DFT results

formula & symmetry & system & functional & result & observed \\
\hline
ordered Mg$_{0.25}$Cd$_{0.75}$Se & P-43m & - & full matrix elements in PBEsol, on HSE06's bands & μ$_{h}$ from full matrix elements 37 cm²/(V s) & - \\
orthorhombic barium disilicide & - & - & r2SCAN & electronic part of the relative permittivity at the r²SCAN level 10.32 & - \\
Mg$_{3}$SeS$_{2}$(01-12) surface & P-3m1 & - & r²SCAN+rVV10 & surface formation energy 0.58 J m⁻² & - \\
CuPt2Se4 & P2/m & temperature: 300 & HSE06 & lattice thermal conductivity along the c axis at room temperature (BTE, HSE06) 5.33 W/(m·K) & - \\
Y$_{3}$AlO$_{6}$ & Cmc2$_{1}$ & - & HSE06 & aa component of the lattice thermal conductivity tensor at room temperature (phonon Boltzmann equation, DFT-HSE06) 4.58 W/(m·K); phononic thermal conductivity κ$_{ph}$ parallel to the crystallographic b axis at room temperature from the BTE at the HSE06 level 3.22 W/(m·K); lattice thermal conductivity along the c axis at room temperature (BTE, HSE06) 5.88 W/(m·K); phonon mean free path at 50% cumulative lattice thermal conductivity at room temperature (BTE, HSE06) 35.8 nm; κ$_{L}$,avg (300 K, isotopically pure, BTE, HSE06) 4.56 W/(m·K); τ$_{4ph}$⁻¹/τ$_{tot}$⁻¹ for heat-carrying phonons at room temperature (HSE06, Boltzmann equation) 6.9 % & - \\
Ag$_{2}$GeS$_{3}$ & Cmc2$_{1}$ & - & AMSET without the carriers' screening of phonons (r²SCAN's bands fitted to HSE06's, with spin-orbit coupling) & AMSET-calculated electron mobility μ$_{e}$ at 600 K 81 cm²/(V s); maximum n-type power factor at 600 K (AMSET) 4.2 μW/(cm K²); Seebeck coefficient calculated with AMSET at 600 K and an electron concentration of 10¹⁹ cm⁻³ -198 μV/K; maximum n-type thermoelectric figure of merit at 600 K for an assumed κ$_{L}$ 0.21; second-best-axis μ$_{n}$ at 600 K computed with AMSET 75 cm²/(V s); polar optical phonon scattering rate of electrons in the pure crystal at 600 K 83.5 per ps & - \\
Ca$_{4}$FeAl$_{5}$Si$_{6}$O$_{24}$(OH)$_{2}$ & Pm & - & r²SCAN+U & elastic shear modulus 68 GPa; Young's modulus 173 GPa & - \\
CuZn$_{2}$F$_{5}$ & Cmcm & - & r2SCAN & formation energy from the elements -2.12 eV atom⁻¹ & - \\
CeTi2O6 & C2/c & - & r²SCAN+rVV10 & K$_{0}$ 160 GPa & - \\
Ti$_{2}$NbBi & P4$_{2}$/mmc & - & r2SCAN & median-to-maximum ratio of the plasma frequencies along the three principal axes 1; total solar absorptance of a smooth, flat surface 42 %; light transmittance τ$_{v}$ of a layer of thickness 10 nm under daylight illumination 21 %; −ε$_{1}$/ε$_{2}$ at 633 nm 0.04; optical reflectivity at a wavelength of 633 nm 58 %; polarised reflectance contrast ΔR at 633 nm 5 points & - \\
MgCN2 & R-3m & - & Boltzmann equation in r²SCAN & proportion of κ$_{L}$ due to wave-like phonon tunnelling at room temperature (Boltzmann equation, r2SCAN) 1.05 %; anisotropy factor κ$_{lat}$(max)/κ$_{lat}$(min) at room temperature from the BTE with the r2SCAN meta-GGA 1.17; r2SCAN BTE phonon thermal conductivity κ$_{ph}$ in the direction of poorest heat conduction at room temperature 22.89 W/(m·K); mean phonon Γ/ω at room temperature (r2SCAN BTE) 1.11 %; directionally averaged lattice thermal conductivity κ$_{L}$ at room temperature from the r2SCAN phonon BTE 24.19 W/(m·K) & - \\
Sr3ZnPtO6 & R-3c & (12-32) surface & r²SCAN+rVV10 & surface formation energy 1.45 J m⁻² & - \\
NaIn$_{5}$S$_{8}$(0001) surface & R-3m & - & r²SCAN+rVV10 & surface formation energy 0.40 J m⁻² & - \\
BaY2(SeO3)4 & P-1 & gap: HSE06, wavelength: 589, thickness: 500 & r²SCAN with independent particles and HSE06's gap, where absorption reaches 1 per μm & absorption onset (α = 1 μm⁻¹) 5.89 eV & - \\
monoclinic gadolinium oxide & C2/m & - & derived from displacements and Berry phases for the dielectric response (r²SCAN) & ω$_{min}$ of the polar optical modes 70 1/cm & - \\
Ag$_{2}$ZnSnTe$_{4}$ & I-4 & temperature: 300 & Boltzmann equation in PET-MAD, on a structure that the potential relaxed and DFT didn't & directionally averaged lattice contribution to the thermal conductivity at room temperature (MLFF + BTE) 1.94 W/(m·K); highest principal lattice thermal conductivity at room temperature from the Peierls–Boltzmann equation with a machine-learned force field 1.99 W/(m·K); lowest directional lattice thermal conductivity at room temperature from the Boltzmann transport equation with a machine-learning interatomic potential 1.83 W/(m·K); max/min LTC anisotropy at room temperature (MLIP-BTE) 1.09; average lattice thermal conductivity without isotope scattering at room temperature from the Boltzmann transport equation with a machine-learned interatomic potential 1.95 W/(m·K); average phonon linewidth-to-frequency ratio at room temperature from the Boltzmann transport equation with a machine-learned interatomic potential 3.09 % & - \\
MgSb$_{3}$O$_{6}$ & R-3 & - & r²SCAN+rVV10 & formation energy from the elements -1.61 eV atom⁻¹ & - \\
AgAlO2 & P63/mmc & - & HSE06 & clamped-ion dielectric permittivity ε(∞) 4.86; wavenumber of the lowest optical phonon at the Γ point 48 1/cm; highest Γ-point phonon frequency including LO–TO splitting 831 1/cm & - \\
lithium monophosphide (LiP) & P2$_{1}$/c & - & r2SCAN & formation energy from the elements -0.61 eV atom⁻¹ & - \\
Cs$_{2}$AgTaS$_{4}$ & Fddd & - & r²SCAN+rVV10 & ρ$_{calc}$ 4.46 g cm⁻³; energy relative to the most stable decomposition products -13 meV atom⁻¹; energy of cohesion 4.43 eV atom⁻¹ & - \\
Hg2In5Te2 & Cmce & (101) surface & r²SCAN+rVV10 & surface formation energy 0.48 J m⁻² & - \\
ordered Mg$_{0.25}$Zn$_{0.75}$S & P-43m & temperature: 300, mass of: Mg, mass: 65.4 & Boltzmann equation in r²SCAN+rVV10, with Mg's mass set to 65.4 & average lattice thermal conductivity at room temperature (BTE, r2SCAN) with the atomic mass of one element changed 28.54 W/(m·K); r2SCAN Boltzmann-transport lattice thermal conductivity κ$_{l}$ along the best-conducting direction at room temperature after mass substitution on one element 28.54 W/(m·K); minimum over directions of the lattice thermal conductivity κ$_{l}$ at room temperature from r2SCAN Boltzmann transport with mass substitution on one element 28.54 W/(m·K); lattice thermal conductivity anisotropy κ$_{max}$/κ$_{min}$ at room temperature with one element's mass changed (BTE, r2SCAN) 1.00; κ$_{lat}$ (avg., isotopically pure, 300 K, r2SCAN-BTE, mass of one element modified) 31.56 W/(m·K); average phonon linewidth-to-frequency ratio at room temperature from the r2SCAN Boltzmann transport equation with the mass of one element modified 1.63 % & - \\
SrAu2Ga2 & P4/nmm & - & the Boltzmann equation for a metal (on r²SCAN's electron-phonon coupling, with PBEsol's spin-orbit correction) & r2SCAN electron mean free path at room temperature, including any spin-orbit correction 4.4 nm; phonon-limited electrical resistivity at room temperature (r2SCAN, including any spin-orbit correction) 36.31 μΩ-cm; electrical resistivity of a square nanowire 8 nm wide at room temperature (r2SCAN, with any SOC correction) 39.6 μΩ-cm; τ$_{Drude}$(300 K) 5.74 fs; resistivity anisotropy ρ$_{max}$/ρ$_{min}$ (r2SCAN, with any spin-orbit correction) 2.88; electrical resistivity due to phonon scattering at room temperature in the direction of highest conductivity (r²SCAN plus any spin-orbit coupling correction) 28.41 μΩ-cm & - \\
orthorhombic dicobalt phosphide & - & - & r2SCAN & K$_{0}$ 205 GPa & - \\
zircon-type TmCrO$_{4}$ & - & - & r²SCAN+U & formation energy from the elements -2.83 eV atom⁻¹ & - \\
Ba$_{3}$TaSb$_{3}$O & Pnma & - & AMSET without the carriers' screening of phonons (r²SCAN's bands fitted to HSE06's, with spin-orbit coupling) & p-type carrier mobility at 600 K computed with AMSET 5 cm²/(V s); p-type PF_max (AMSET, 600 K) 2.9 μW/(cm K²); Seebeck coefficient calculated with AMSET at 600 K and a hole concentration of 10¹⁹ cm⁻³ 382 μV/K; p-type zT_max at 600 K for an assumed κ$_{lat}$ 0.15; hole mobility μ$_{h}$ at 600 K along the second-highest-mobility axis (AMSET) 6 cm²/(V s); intrinsic hole–polar-phonon scattering rate at 600 K 293.8 per ps & - \\
Nd$_{3}$Ni$_{2}$Sn$_{7}$ & Cmmm & - & r2SCAN & mean atomic volume 24.0 Å3/atom & - \\
gamma-indium(III) selenide & - & - & G0W0@r²SCAN & G₀W₀ onset energy for fast impact ionization by hot electrons 5.94 eV; computed G₀W₀ QP energy gap taken as input to the ionization rates 2.24 eV; G0W0 onset energy for rapid impact ionization by hot holes 3.8 eV; electron lifetime τ(E$_{c}$ + 15 eV) from G_0W_0 0.58 fs & band gap 1.81 eV (γ) \\
Cu$_{2}$SnSeS$_{2}$ & Cc & - & HSEsol & mean atomic volume 20.6 Å3/atom & - \\
AgZn$_{2}$GaSe$_{4}$ & I-42m & - & Boltzmann equation in the hybrid HSE06 & coherence fraction κ$_{C}$/κ$_{L}$ at room temperature (HSE06, BTE) 2.97 %; κ$_{ph}$ anisotropy ratio (max/min, 300 K, HSE06-BTE) 1.01; lattice contribution to the thermal conductivity at room temperature, minimized over direction (Boltzmann equation, HSE06 hybrid functional) 3.61 W/(m·K); mean frequency-normalised phonon linewidth at room temperature from HSE06 Boltzmann transport 1.87 %; average κ$_{L}$ at room temperature (HSE06, BTE) 3.65 W/(m·K); HSE06 mean lattice thermal conductivity κ$_{lat}$ at room temperature including boundary scattering in 20 nm grains 1.21 W/(m·K) & - \\
LiPd$_{2}$PtB(10-10) surface & P-62m & - & r2SCAN & E$_{vac}$ − E$_{F}$ 4.42 eV & - \\
ScTi$_{9}$N$_{10}$(1 0 3) surface & P-1 & - & r2SCAN & E$_{vac}$ − E$_{F}$ 2.65 eV & - \\